First-principles data

Calculations on In4P2AsSb in Pmm2 with DFT-PBEsol yield a formation enthalpy of -0.1 eV per atom.